First-principles data

At the r2SCAN meta-GGA level, In4SnS4 (space group Pa-3) (with the lattice vectors of In4SnSe4) shows a mean electron effective mass of 0.17 m_e.
At the HSE06 hybrid DFT level, L12 Pt3Al shows a density of states within about 0.2 eV of the Fermi level of 0.506 states/eV per atom and a mean Fermi velocity of 5.258 10⁵ m/s.
According to GGA-PBEsol, Nb4W2RuCu (space group R-3m) (remark: without LO-TO splitting) has a highest zone-center phonon frequency of 218 cm-1.
At the r2SCAN meta-GGA level, Ag2SnWO6 (space group R3) (remark: doubtful) shows a hole mass (harmonic mean over directions) of 2.581 m_e.